Relaxed structures from a DFT study of Ni on In's site at the P core of the 90° Shockley partial in InP (F-43m)

They can include metastable forms and reference structures, such as a clean host or a free molecule. Learned potentials proposed many of the starting structures, and made any amorphous part.

The defect in the dipole's cell (In287NiP288, charge +1, net moment 2 μB), relaxed in r2SCAN:
576
Lattice="20.4103 -20.5032 0.021 22.9027 20.5032 -0.0398 0 0 16.707" pbc="T T T"
P 11.42 -10.683 0.02
P 21.142 -7.262 0.005
P 28.323 -7.251 0.001
In 8.951 -6.402 0.014
In 23.554 -6.398 0.002
In 30.722 -6.379 0.023
P 37.693 -3.927 0.003
P 8.859 -3.838 0.011
P 23.707 -3.838 -0.001
P 31.036 -3.846 0.007
In 18.934 -2.987 0.001
In 26.122 -2.965 -0.008
P 3.573 -0.447 0.022
P 19.323 -0.446 0.002
In 8.173 0.439 0.04
P 36.886 2.927 -0.01
P 22.062 2.986 -0.008
P 15.007 3.107 -0.009
In 17.386 3.916 0
In 24.486 3.859 -0.012
P 31.885 6.346 0.037
P 24.595 6.415 -0.006
P 17.438 6.455 0.008
In 34.308 7.232 -0.009
In 19.834 7.288 -0.003
In 27.019 7.253 -0.001
P 12.65 9.807 -0.011
P 19.838 9.836 0.005
P 27.05 9.817 -0.007
In 15.039 10.663 0.035
In 22.235 10.693 -0.009
In 29.471 10.662 0.005
P 29.439 13.23 -0.018
P 22.18 13.25 -0.015
In 17.377 14.036 0.001
In 24.583 14.097 -0.023
In 19.628 17.491 -0.033
In 31.876 3.762 0.105
P 14.991 13.199 0.094
In 14.554 0.599 0.2
Ni 33.12 -2.955 0.298
P 33.932 -0.831 0.88
In 12.049 0.633 1.428
P 36 -0.636 1.746
P 12.749 -3.721 1.946
In 12.672 -6.314 2.037
In 29.72 -3.07 2.022
P 30.05 -0.509 1.993
In 25.387 0.44 1.988
In 40.855 0.441 2.03
P 11.437 3.062 2.008
In 6.753 3.901 2.031
In 13.801 3.972 2.046
In 9.065 7.307 2.036
In 23.221 17.505 2.047
P 22.865 20.056 2.028
P 17.633 -17.511 2.085
In 20.038 -16.651 2.088
P 19.918 -14.097 2.089
P 27.091 -14.062 2.074
In 15.029 -13.277 2.096
In 22.319 -13.237 2.087
P 15.039 -10.693 2.092
P 22.292 -10.683 2.087
P 29.452 -10.666 2.081
In 31.864 -9.876 2.09
In 10.216 -9.79 2.113
In 17.465 -9.829 2.094
In 24.691 -9.816 2.087
P 31.845 -7.353 2.088
P 17.52 -7.26 2.1
P 24.732 -7.264 2.086
P 10.234 -7.198 2.099
In 19.949 -6.406 2.094
In 27.134 -6.412 2.079
P 27.287 -3.861 2.057
P 5.217 -3.836 2.1
P 20.104 -3.844 2.1
In 36.449 -3.155 2.078
In 7.639 -2.965 2.132
In 22.536 -2.971 2.083
In 15.283 -2.945 2.066
P 15.854 -0.444 2.146
P 22.935 -0.428 2.059
In 4.758 0.432 2.113
In 18.246 0.432 2.125
P 4.4 2.975 2.07
P 18.496 2.985 2.09
P 25.705 2.988 2.062
In 35.545 3.701 2.073
In 28.166 3.811 2.069
In 20.898 3.854 2.087
P 35.511 6.304 2.066
P 20.999 6.41 2.089
P 28.241 6.382 2.081
P 13.846 6.495 2.085
In 30.679 7.217 2.13
In 16.252 7.291 2.098
In 23.403 7.275 2.085
P 16.241 9.83 2.117
P 23.431 9.835 2.083
P 30.706 9.804 2.094
In 18.635 10.673 2.095
In 25.843 10.685 2.08
P 18.581 13.22 2.096
P 25.806 13.249 2.07
In 20.965 14.087 2.076
In 28.221 14.101 2.073
P 20.836 16.643 2.057
In 34.192 -6.42 2.19
P 34.04 -3.883 2.156
P 7.223 -0.414 2.222
P 33.048 2.841 2.228
In 32.392 0.343 2.574
P 12.183 -0.403 3.852
In 28.842 0.41 4.025
In 37.078 0.41 3.97
In 26.135 -2.992 4.142
In 11.606 -2.91 4.096
P 26.446 -0.442 4.127
P 39.575 -0.437 4.051
In 1.134 0.431 4.145
P 14.909 2.985 4.124
P 36.855 2.96 4.145
P 7.92 3.123 4.147
In 39.288 3.83 4.126
In 10.306 3.978 4.1
P 10.265 6.503 4.124
P 24.436 16.641 4.141
In 19.609 17.522 4.122
P 21.234 -17.522 4.177
In 23.623 -16.652 4.177
P 16.28 -14.11 4.177
P 23.509 -14.103 4.177
In 18.698 -13.25 4.176
In 25.898 -13.24 4.173
P 11.423 -10.697 4.193
P 18.681 -10.689 4.177
P 25.858 -10.695 4.176
In 28.252 -9.855 4.17
In 13.834 -9.783 4.172
In 21.095 -9.83 4.176
P 21.147 -7.271 4.176
P 28.252 -7.322 4.174
P 13.864 -7.193 4.153
In 30.667 -6.582 4.179
In 16.317 -6.376 4.185
In 23.556 -6.402 4.171
In 9.024 -6.286 4.19
P 30.654 -4.067 4.156
P 37.671 -3.902 4.184
P 16.436 -3.809 4.195
P 23.715 -3.847 4.162
P 9.053 -3.671 4.189
In 3.935 -3.01 4.18
In 18.908 -2.97 4.183
P 3.548 -0.462 4.161
P 19.342 -0.434 4.241
In 14.643 0.427 4.203
In 21.783 0.435 4.178
P 29.358 2.933 4.178
P 22.081 2.985 4.169
In 17.312 3.845 4.17
In 24.505 3.85 4.155
P 31.884 6.319 4.234
P 17.401 6.401 4.185
P 24.611 6.414 4.166
In 34.309 7.214 4.159
In 12.666 7.316 4.172
In 19.803 7.255 4.176
In 27.034 7.267 4.165
P 12.642 9.845 4.177
P 19.823 9.808 4.18
P 27.075 9.838 4.164
In 15.04 10.67 4.198
In 22.219 10.675 4.172
In 29.498 10.706 4.173
P 14.996 13.21 4.231
P 22.169 13.233 4.164
P 29.502 13.293 4.156
In 17.38 14.054 4.186
In 24.57 14.083 4.156
In 8.266 0.617 4.32
In 31.861 3.727 4.312
In 32.966 -3.141 4.382
P 32.266 -0.655 5.092
In 10.962 0.631 5.8
P 30.192 -0.637 5.935
P 36.14 -0.505 6.133
In 40.818 0.428 6.142
In 29.61 -3.128 6.23
In 25.357 0.45 6.244
P 4.397 2.985 6.245
P 11.43 3.088 6.194
In 28.134 3.84 6.24
In 13.849 3.887 6.236
P 13.835 6.432 6.246
In 9.068 7.302 6.223
P 25.8 13.236 6.243
In 20.96 14.095 6.247
In 28.215 14.084 6.239
P 20.817 16.653 6.219
In 23.206 17.513 6.221
P 22.856 20.066 6.185
P 17.606 -17.521 6.259
In 20.019 -16.663 6.263
P 19.906 -14.106 6.268
P 27.091 -14.061 6.271
In 15.071 -13.232 6.266
In 22.31 -13.248 6.268
P 15.055 -10.661 6.257
P 22.281 -10.692 6.268
P 29.452 -10.665 6.262
In 31.857 -9.856 6.291
In 10.217 -9.794 6.279
In 17.482 -9.82 6.264
In 24.68 -9.827 6.263
P 17.534 -7.258 6.259
P 24.713 -7.276 6.265
P 31.845 -7.325 6.299
P 10.233 -7.201 6.276
In 19.961 -6.405 6.263
In 27.117 -6.443 6.265
In 12.67 -6.32 6.262
P 5.204 -3.856 6.26
P 27.209 -3.893 6.259
P 20.118 -3.849 6.258
P 12.739 -3.724 6.262
In 36.5 -3.056 6.273
In 7.624 -2.978 6.256
In 22.55 -2.981 6.253
In 15.251 -2.922 6.301
P 7.06 -0.456 6.295
P 22.939 -0.439 6.267
In 4.657 0.436 6.254
In 18.098 0.44 6.307
P 18.475 2.983 6.261
P 25.688 2.996 6.253
In 20.89 3.842 6.252
In 35.64 3.827 6.273
In 6.758 3.902 6.265
P 20.995 6.402 6.262
P 28.232 6.402 6.26
P 35.559 6.391 6.251
In 30.669 7.237 6.298
In 16.231 7.28 6.27
In 23.402 7.264 6.253
P 16.227 9.827 6.288
P 23.429 9.825 6.258
P 30.702 9.817 6.266
In 18.629 10.658 6.267
In 25.842 10.672 6.253
P 18.581 13.206 6.265
In 34.236 -6.504 6.364
P 15.619 -0.376 6.407
P 33.222 2.921 6.423
P 34.174 -3.966 6.453
In 33.844 0.437 6.795
P 10.532 -0.475 8.066
In 29.143 0.422 8.18
In 37.362 0.398 8.17
In 25.898 -13.201 8.35
In 28.279 -9.808 8.349
P 13.894 -7.231 8.331
P 16.486 -3.843 8.347
In 11.282 -2.955 8.264
In 26.12 -2.963 8.343
P 39.754 -0.456 8.278
P 26.643 -0.434 8.259
In 1.124 0.424 8.335
In 21.746 0.437 8.334
P 36.882 2.931 8.346
P 7.942 2.995 8.326
P 22.064 2.985 8.346
P 29.394 2.966 8.308
P 15.008 3.109 8.344
In 39.292 3.847 8.322
In 10.286 3.946 8.298
In 24.488 3.856 8.34
P 24.596 6.413 8.347
P 10.257 6.474 8.307
In 34.309 7.233 8.344
In 12.663 7.278 8.333
P 12.649 9.81 8.343
P 27.051 9.815 8.346
In 22.23 10.695 8.345
P 29.439 13.227 8.335
P 22.173 13.253 8.339
In 24.578 14.097 8.331
P 24.445 16.657 8.313
In 19.628 17.489 8.324
P 21.23 -17.526 8.351
In 23.62 -16.655 8.355
P 16.282 -14.096 8.36
P 23.517 -14.1 8.355
In 18.7 -13.241 8.359
P 11.421 -10.683 8.373
P 18.678 -10.679 8.358
P 25.879 -10.656 8.352
In 13.843 -9.809 8.352
In 21.092 -9.823 8.356
P 21.142 -7.263 8.358
P 28.306 -7.26 8.357
In 8.951 -6.403 8.367
In 16.338 -6.401 8.351
In 23.554 -6.399 8.355
In 30.709 -6.425 8.38
P 30.785 -3.864 8.368
P 37.681 -3.925 8.361
P 8.859 -3.839 8.365
P 23.707 -3.839 8.351
In 3.954 -2.999 8.353
In 18.94 -2.988 8.353
P 3.571 -0.448 8.377
P 19.325 -0.446 8.354
In 8.171 0.438 8.394
In 17.384 3.924 8.353
P 31.886 6.344 8.388
P 17.433 6.466 8.361
In 19.832 7.291 8.352
In 27.021 7.25 8.352
P 19.833 9.84 8.36
In 15.042 10.654 8.389
In 29.473 10.658 8.357
P 14.996 13.197 8.447
In 17.385 14.033 8.354
In 31.874 3.761 8.461
In 33.189 -3.087 8.643
In 14.553 0.6 8.553
P 33.936 -0.614 9.248
In 12.049 0.635 9.781
P 36.007 -0.633 10.094
P 12.75 -3.721 10.299
In 25.386 0.439 10.342
P 17.631 -17.511 10.44
In 20.037 -16.651 10.442
P 19.917 -14.097 10.443
P 27.091 -14.062 10.428
In 22.318 -13.239 10.441
P 15.039 -10.692 10.446
P 22.289 -10.684 10.441
P 29.451 -10.666 10.436
In 31.862 -9.88 10.447
In 17.466 -9.829 10.448
In 24.688 -9.818 10.443
P 24.726 -7.266 10.442
In 19.95 -6.406 10.448
In 27.128 -6.417 10.443
In 12.673 -6.313 10.39
P 27.241 -3.862 10.433
In 22.541 -2.973 10.44
In 15.285 -2.945 10.418
P 30.051 -0.501 10.357
P 22.935 -0.429 10.412
In 40.856 0.442 10.388
P 4.4 2.975 10.423
P 18.495 2.988 10.441
P 25.706 2.986 10.416
P 11.437 3.063 10.362
In 35.543 3.706 10.433
In 28.169 3.807 10.426
In 6.754 3.901 10.384
In 20.898 3.854 10.439
In 13.801 3.973 10.399
P 35.51 6.307 10.421
P 20.999 6.41 10.44
P 28.242 6.378 10.434
P 13.846 6.497 10.438
In 9.065 7.306 10.391
In 23.403 7.275 10.437
P 23.43 9.835 10.435
P 30.706 9.803 10.447
In 25.843 10.684 10.432
P 25.805 13.248 10.422
In 20.961 14.089 10.434
In 28.221 14.1 10.425
P 20.82 16.645 10.424
In 23.21 17.504 10.405
P 22.863 20.056 10.384
In 15.029 -13.275 10.45
In 10.216 -9.79 10.467
P 17.521 -7.259 10.453
P 31.846 -7.35 10.452
P 10.235 -7.198 10.452
P 5.215 -3.837 10.451
P 20.108 -3.844 10.454
In 36.501 -3.149 10.474
In 7.638 -2.966 10.484
In 29.644 -3.042 10.466
P 15.855 -0.444 10.498
In 4.758 0.431 10.467
In 18.246 0.434 10.477
In 30.679 7.216 10.483
In 16.25 7.298 10.455
P 16.234 9.841 10.484
In 18.631 10.677 10.453
P 18.574 13.226 10.458
In 34.225 -6.516 10.592
P 7.222 -0.414 10.575
P 33.036 2.872 10.602
P 34.148 -3.984 10.797
In 32.358 0.397 11.016
P 12.183 -0.402 12.204
In 11.606 -2.91 12.448
P 39.567 -0.437 12.405
In 28.831 0.41 12.397
In 37.073 0.415 12.352
P 21.235 -17.522 12.53
In 23.624 -16.651 12.531
P 16.279 -14.109 12.532
P 23.509 -14.103 12.531
In 18.697 -13.251 12.531
In 25.898 -13.24 12.527
P 11.423 -10.696 12.547
P 18.68 -10.689 12.531
P 25.859 -10.695 12.53
In 28.253 -9.854 12.528
In 13.834 -9.783 12.526
In 21.094 -9.831 12.531
P 21.145 -7.272 12.531
P 28.253 -7.321 12.532
P 13.864 -7.192 12.507
In 16.317 -6.376 12.539
In 23.553 -6.403 12.53
In 9.024 -6.286 12.542
P 30.658 -4.063 12.54
P 16.435 -3.809 12.548
P 23.708 -3.848 12.528
P 9.053 -3.671 12.541
In 3.935 -3.01 12.531
In 18.908 -2.97 12.535
In 26.125 -2.991 12.531
P 3.548 -0.462 12.515
P 26.437 -0.441 12.485
In 1.134 0.431 12.501
In 21.783 0.435 12.531
P 29.358 2.933 12.538
P 14.909 2.985 12.477
P 22.081 2.985 12.52
P 36.852 2.963 12.502
P 7.92 3.123 12.5
In 17.312 3.844 12.521
In 39.287 3.831 12.481
In 24.505 3.85 12.508
In 10.306 3.978 12.454
P 17.401 6.4 12.537
P 24.612 6.414 12.517
P 10.266 6.503 12.479
In 34.309 7.216 12.517
In 12.666 7.316 12.527
In 19.803 7.255 12.529
In 27.034 7.266 12.518
P 12.644 9.845 12.533
P 19.823 9.808 12.533
P 27.075 9.838 12.516
In 22.219 10.675 12.524
In 29.498 10.706 12.525
P 22.169 13.233 12.518
P 29.502 13.293 12.508
In 24.57 14.082 12.509
P 24.437 16.64 12.492
In 19.602 17.522 12.504
In 30.668 -6.579 12.552
P 37.66 -3.891 12.6
P 19.342 -0.434 12.592
In 14.644 0.426 12.555
P 31.88 6.332 12.595
In 15.043 10.667 12.585
In 17.376 14.061 12.552
In 8.266 0.617 12.673
In 31.858 3.746 12.695
P 14.999 13.204 12.662
In 32.952 -3.15 12.95
P 32.249 -0.637 13.485
In 10.962 0.631 14.153
P 30.169 -0.656 14.302
P 36.111 -0.509 14.491
In 40.813 0.429 14.499
P 11.429 3.087 14.548
P 22.854 20.067 14.539
P 17.608 -17.52 14.612
In 20.021 -16.662 14.617
P 19.907 -14.105 14.622
P 27.092 -14.06 14.625
In 15.068 -13.235 14.621
In 22.311 -13.247 14.622
P 15.053 -10.663 14.611
P 22.282 -10.691 14.622
P 29.457 -10.664 14.616
In 31.862 -9.851 14.646
In 10.217 -9.793 14.633
In 17.48 -9.821 14.618
In 24.682 -9.826 14.618
P 17.532 -7.259 14.613
P 24.715 -7.275 14.62
P 10.232 -7.2 14.63
In 19.959 -6.406 14.618
In 27.118 -6.441 14.627
In 12.67 -6.32 14.616
P 5.207 -3.856 14.611
P 27.236 -3.893 14.63
P 20.11 -3.849 14.614
P 12.738 -3.724 14.615
In 7.626 -2.978 14.609
In 22.541 -2.98 14.615
P 7.061 -0.456 14.648
P 22.935 -0.438 14.621
In 4.659 0.437 14.608
In 25.351 0.454 14.605
P 4.398 2.985 14.598
P 18.475 2.98 14.612
P 25.685 2.999 14.608
In 20.889 3.841 14.604
In 28.131 3.842 14.598
In 35.628 3.817 14.634
In 6.759 3.904 14.618
In 13.849 3.884 14.589
P 13.835 6.429 14.6
P 20.996 6.401 14.614
P 28.231 6.405 14.614
P 35.556 6.384 14.606
In 9.069 7.304 14.577
In 16.234 7.269 14.628
In 23.403 7.264 14.605
P 23.431 9.824 14.609
P 30.7 9.823 14.621
In 18.632 10.658 14.622
In 25.843 10.672 14.605
P 18.585 13.205 14.624
P 25.802 13.236 14.595
In 20.962 14.092 14.603
In 28.216 14.085 14.591
P 20.831 16.651 14.579
In 23.216 17.515 14.576
P 31.851 -7.325 14.659
In 29.661 -3.172 14.675
In 36.403 -3.069 14.681
In 15.25 -2.922 14.654
In 18.098 0.438 14.659
In 30.665 7.245 14.658
P 16.236 9.812 14.657
In 34.209 -6.406 14.766
P 15.618 -0.376 14.76
P 33.218 2.898 14.79
P 34.063 -3.882 15.099
In 33.818 0.396 15.238
P 10.533 -0.475 16.419
In 29.143 0.424 16.531
In 37.344 0.386 16.525
In 11.282 -2.955 16.618
P 39.745 -0.455 16.63
P 26.64 -0.433 16.613
P 21.232 -17.524 16.704
In 23.621 -16.654 16.708
P 16.283 -14.097 16.713
P 23.52 -14.098 16.708
In 18.7 -13.241 16.712
In 25.9 -13.197 16.703
P 18.678 -10.679 16.711
P 25.886 -10.652 16.705
In 13.842 -9.809 16.706
In 21.092 -9.822 16.71
In 28.288 -9.798 16.702
P 13.893 -7.232 16.684
In 16.336 -6.402 16.705
P 16.482 -3.843 16.701
In 3.961 -2.998 16.706
In 1.126 0.425 16.687
In 21.744 0.438 16.689
P 7.942 2.995 16.679
P 29.393 2.97 16.663
In 39.292 3.845 16.675
In 10.286 3.945 16.652
P 10.257 6.473 16.66
In 12.664 7.277 16.686
P 24.455 16.657 16.665
